Al4CuCo (P3m1), Ga_Al center (next to 9 Al and 3 Cu), 1 in 16 by MS-PBEl -> average DOS within approximately ±0.4 eV of the Fermi level 0.406 states/eV per atom, spin polarization near E_F -18.31 %, net spin magnetic moment per cell 3.256 μB, max. atomic spin moment m_s 0.917 μB
In2ZnIr (P6_3/mmc), Ir_In× center, 32-atom cell by AM05 -> average DOS within approximately ±0.4 eV of the Fermi level 0.339 states/eV per atom
Cr2Ta2C3 (C2/m), (110) surface, 8.6 Å film by PBEsol -> surface energy per unit area 3.55 J/m²
Pt4La2GeSi3 (P-4m2) by r2SCAN -> average DOS within approximately ±0.4 eV of the Fermi level 0.474 states/eV per atom
WIrCo2 (Ama2) by PBEsol -> average DOS within approximately ±0.4 eV of the Fermi level 0.768 states/eV per atom, spin polarization near E_F -0.63 %, max. atomic spin moment m_s 0.541 μB
Al3Ni2CoZr2Hf (Amm2) by SevenNet-0 (machine-learned potential) (remark: doubtful: it relaxed to a cell whose proportions differ from the given one's by over 8%) -> arithmetic mean of the Voigt and Reuss shear moduli 14.28 GPa, Young's modulus E in the Hill approximation 41.21 GPa, highest Γ-point phonon frequency of the simulation cell 307.4 cm^-1, mixing enthalpy with respect to P-62m Zr3CoNi2Al3 and P-62m Hf3CoNi2Al3 -1.459 meV/atom, Poisson's ratio ν_H in the Hill approximation 0.443, v_L (polycrystal) 4.395 km/s
HfCu3Cs2F12 (R-3m), Cs_i× center, 36-atom cell by r2SCAN0 (remark: not the ground state) -> theoretical HOMO-LUMO gap 0.000 eV, net spin magnetic moment per cell 5 μB, max. atomic spin moment m_s 0.850 μB
Mo3Se2S2Te2 (Cm) by vdW-DF2 -> atomic volume 24.2 A^3/atom
Al2Se3 (P3m1) by rVV10 -> average electron effective mass 0.35 m_0
CuBaPS4 (I-4), (100)-oriented surface, 6.8 Å film by AM05 -> EA 2.44 eV
CaSr4B3N6 (Im-3m), P_N center, 1 in 12 by HSE06 (remark: doubtful: it includes the strain energy of another functional's geometry) -> substitution energy 1.59 eV
Ni4PdW (F-43m), V_W× center, 24-atom cell, from the pure elements by PBEsol -> E_form 3.20 eV
rhombohedral As2Te3, Co_Te center (3-fold site), 1 in 21 by r2SCAN+rVV10 -> mean dopant-site bond length (CN = 3) 2.395 Å, relative change in volume per atom -3.375 %
Ti4C3Bi (R-3m) by MACE-MPA-0 (machine-learned potential) (remark: without LO-TO splitting) -> top zone-centre optical mode 641 cm^-1
Al2Cu3Ti (P6_3/mmc), In_Al center, 1 in 12 by HSE06 -> average DOS within approximately ±0.4 eV of the Fermi level 0.367 states/eV per atom
ZrTe3 (P21/m) by SCAN+rVV10 -> theoretical E_g 0.00 eV; vs observed: band gap 0 eV (monoclinic, a metal, no gap)